DFT results

formula	symmetry	case	theory	remark	result
gas-phase dissociative attachment (e + Rh(SiH₃)(CO) → CO + Rh(SiH₃)⁻)	-	-	r2SCAN-D4//ωB97X-D3(BJ)	not checked against measurements	thermodynamic threshold (T = 0 K) 1.07 eV
amorphous InGaZnO4 of low density (4.75 g/cm³)	-	Ga atom (neighbours O at 1.87, 1.90 and 1.92 Å; nearest metal Ga at 2.81 Å; 1.77 Å from the defect) with the most spin in its sphere at an O vacancy (charge +1; the missing O was bonded to 1 Ga and 2 Zn; nearest metals Ga at 1.8 Å, Zn at 2.6 Å, Zn at 2.8 Å, In at 3.0 Å and Ga at 3.7 Å)	HSE06 on r2SCAN geometries	not checked against measurements; a learned potential made the glass; this method's Ga and In couplings were 30 to 70% too small in two measured radicals; the isotropic part lacks core polarization; this form is never the stable one in HSE06	a_iso for ⁶⁹Ga 3039 MHz; gallium-69 principal hyperfine value of least magnitude 2962 MHz; intermediate-magnitude ⁶⁹Ga A-tensor principal component 2964 MHz; largest-magnitude principal component of the gallium-69 hyperfine interaction 3189 MHz
single Ru adatom on Cu(111) with Bi in a quarter of its top layer	-	-	transition-state theory on r2SCAN+rVV10	not checked against measurements; the adatom is metastable, as it's lower once it enters or rearranges the surface; functionals disagree on its spin; the added element's arrangement is assumed	k_hop per path along the easiest direction (T = 25 °C) 63 s⁻¹; k_hop per path along the easiest direction (T = 100 °C) 8500 s⁻¹; k_hop per path along the easiest direction (T = 250 °C) 2.3e+06 s⁻¹; k_hop per path along the easiest direction (T = 400 °C) 5.1e+07 s⁻¹
SiClF₃_ad → SiF₃_ad + Cl_ad on RhSi(011) (MnP-type, Si-terminated, axes b < a < c)	-	-	r2SCAN+rVV10//rev-vdW-DF2	not checked against measurements	ΔE_rxn (species adsorbed separately) -1.30 eV
clean (0001) surface of ruthenium	-	N atom (in C6H18N3Sn; bonded to 2 C and Sn, and to Ru of the surface; one of 2 alike) of reacted Sn(NMe2)4 (split into C6H18N3Sn (on Ru) and C2H6N (on Ru)), adsorption density 0.99 nm⁻²	r2SCAN ΔSCF on r2SCAN+rVV10 geometries	its lab check passed, but had no case like this; other products may be lower	N 1s XPS peak position on a Fermi-referenced binding-energy scale calibrated with one measured line 398.41 eV
amorphous Si₃N₄ with 4.3 NH₂ and 4.3 NH per 100 Å² of surface	-	H2 adsorbed on a full inhibitor layer of methanesulfonic acid (bound by MeSO3H + NH2* → CH3SO3* + NH3; 3.4 per nm²), surface cell area 1.16 nm²	optB88-vdW//r2SCAN+rVV10	r2SCAN+rVV10 missed its lab check on layers' densities and losses; one patch of a glass that a learned potential made; the slab has a lower form	molecular adsorption energy, E(surface + molecule) − E(surface) − E(molecule) -0.09 eV
freestanding HfO₂ membrane with (100) faces and 6 cation layers, derived from the monoclinic P21/c polymorph	-	after adsorption of 4 H₂O per 27 Å² on each of the two surfaces	r2SCAN+rVV10	not checked against measurements	E_rel w.r.t. monoclinic P21/c bulk and H₂O(g) at 0 K -275.3 meV per cation
low quartz (O₂Si)	-	Auᵢ center, most stable geometry for each charge state	DFT-HSE06	the supercell may bias an open shell's anisotropy; not checked against measurements	minimum principal component of the elastic dipole tensor, charge state +2, Fermi level at the valence band maximum (positive for expansion) -0.3 eV; intermediate principal component of the defect elastic dipole in charge state +2, Fermi energy at the valence-band maximum, positive for a defect that expands the host 0.4 eV; maximum principal elastic dipole, charge +2, EF − E_VBM = 0 (positive for expansion) 5.3 eV
monoclinic (P21/c) ZrO2	-	clamped to the polar phase's (101) plane at -3% biaxial strain, in its own lowest orientation	DFT-PBEsol	not checked against measurements; the monoclinic phase is strongly distorted	shortest pseudocubic lattice parameter 4.899 angstrom; middle pseudocubic lattice parameter 5.223 angstrom; longest pseudocubic lattice parameter 5.469 angstrom
GaN(0001) slab with a mixed top termination of 75% Ga–NH₂ and 25% Ga–NH₃	-	surface Ga atom (bonded to 4 N; 1.9 Å below the surface's top heavy atom; one of 12 alike)	HSE06 ΔSCF on r2SCAN+rVV10 geometries	its lab check passed, but had no case like this; the slab has an unscreened polarization field; its calibration, in a metal, may not carry over	Ga 2p3/2 CEBE (vs. vacuum, calibrated to one measured line) 1120.90 eV
bare Mo(110)	-	reaction MoO2Cl2 → MoO2Cl* + Cl* at a full inhibitor layer of butanal (bound by butanal → C4H7O* + ½ H2; 5.9 per nm²), 1.54 nm² cell	rev-vdW-DF2//r2SCAN+rVV10	not checked against measurements; from a constrained structure, not a true saddle; the adsorbed precursor is ionized, so this holds only at about one per cell; the inhibitors move aside, over an unknown barrier	activation barrier relative to the adsorbed state 1.87 eV
the gas-phase reaction Ru(PF3)5 → Ru(PF3)4 + PF3	-	-	ωB97M(2)//PBE0-D3(BJ)	the same calculation in ωB97M-V missed its lab check	ΔHr(T = 298 K) 190.0 kJ/mol
dissociation of an isolated GaHF₂ molecule into GaF₂ and H⁻ upon capture of a free electron	-	-	ωB97M-V//ωB97X-D3(BJ)	not checked against measurements	thermodynamic threshold (T = 0 K) 2.62 eV
Si	-	Te(Si) center, total magnetic moment 1 μB for q = +1 and 0 μB for q = 0	HISS	such values missed their lab check	Eem for electron capture at q = +1 (vertical, if radiative) 0.11 eV; vertical absorption energy for exciting an electron from the defect at charge 0 to the conduction band 0.14 eV; Eem^vert (h⁺ capture, initial q = 0) 1.28 eV; vertical hole photoionization energy of the defect in charge state +1 1.31 eV
one Nb atom on free-standing pristine monolayer InSe	-	-	r2SCAN+rVV10	not checked against measurements; a trap on the path costs more to leave; the highest hop lies on one face, not in the crossing; this method shows no barrier at that structure	cross-layer diffusion barrier starting at the landing site -0.02 eV
CoSi₂	No. 225	Zr(Si) center	PBEsol + defect scattering theory	not checked against measurements	Δρ0/c in the dilute limit 15.5 μΩ cm per at.%
AlH₂Cl(ads) → AlH₂(ads) + Cl(ads) on the Ir(111) surface	-	-	optB88-vdW//rev-vdW-DF2	the same calculation in rev-vdW-DF2 missed its lab check; a bond is so stretched that an adsorbate may be little more than its pieces; the barrier may be far too high, as the path may not begin at the reactant's lowest pose	activation energy (Ea) relative to the adsorbed reactant state 1.29 eV
sapphire (Al₂O₃)	-	Mg(Al) center, charge 0, spin 1/2, about C1 symmetry, nucleus: O with 3 Al at 1.81 to 1.93 Å and 1 Mg at 1.94 Å, 2.95 Å from the atom with the most spin	DD-PBE0 on HSE06 geometries	-	¹⁷O isotropic hyperfine coupling constant -1.66 MHz; ¹⁷O dipolar hyperfine coupling T (A∥ = a_iso + 2T) -3.31 MHz; ¹⁷O nuclear quadrupole coupling e²Qq/h 2.51 MHz; atomic spin population (Voronoi partitioning) 0.016 electrons
reaction Ta(CH3O)5(g) + Si2H6(g) → TaSi2(s) + 5 CO(g) + 21/2 H2(g)	-	-	rev-vdW-DF2	this method missed its lab check, putting depositions too far uphill	electronic energy of reaction 9.85 eV; thermodynamic driving force as ΔG of reaction at 200 °C, each gas at 1 bar -0.15 eV; thermodynamic driving force as ΔG of reaction at 300 °C, each gas at 1 bar -1.82 eV; thermodynamic driving force as ΔG of reaction at 400 °C, each gas at 1 bar -3.51 eV
WOCl4 adsorbed on Si-terminated tetragonal WSi2(112)	-	-	optB88-vdW//rev-vdW-DF2	the same calculation in rev-vdW-DF2 missed its lab check on binding energies; some starts fell apart, so it may be short-lived	adsorption Gibbs free energy ΔG_ads(T, p) at T = 200 °C and p = 10 Pa, harmonic approximation -1.04 eV; adsorption Gibbs free energy ΔG_ads(T, p) at T = 300 °C and p = 10 Pa, harmonic approximation -0.77 eV; adsorption Gibbs free energy ΔG_ads(T, p) at T = 400 °C and p = 10 Pa, harmonic approximation -0.50 eV
gas-phase dissociation SiH2(nBu) → SiH(nBu) + H	-	-	ωB97M-V//ωB97X-D3(BJ)	not checked against measurements	energy required to break the bond at T = 0 K 2.71 eV
4H-CSi	-	Siᵢ center, total magnetic moment 1 μB for q = +1 and 0 μB for q = 0	r2SCAN + one-dimensional multiphonon theory with HSE06 coupling	a lower state was found; one charge is never the lowest (negative U); from an extrapolated curve; other routes probably dominate; such values missed their lab check badly, and real capture can be far faster	σp(T = 300 K) for direct multiphonon capture of a hole at a defect of charge 0 6.7e-21 cm²